| formula | space group | theory | energy relative to the composition-weighted average of MgHg4S4Se and CdHg4S4Se in their Imm2 forms [meV atom⁻¹] |
|---|---|---|---|
| MgCdHg8S8Se2 | C2 | GGA-PBEsol | 0.707 |